Calculations on La-site Cr (Cr_La) in A-lanthanum sesquioxide (charge -1, spin 2, about C1 symmetry, nucleus: La with 7 O at 2.34 to 2.96 Å, 3.98 Å from the atom with the most spin) with r2SCAN on HSE06 geometries (remark: hardly checked against measurements for such a metal; the isotropic part lacks core polarization) yield an A_iso(¹³⁹La) of 2.96 MHz and an anisotropic ¹³⁹La hyperfine coupling constant b (A∥ = a + 2b) of 0.20 MHz.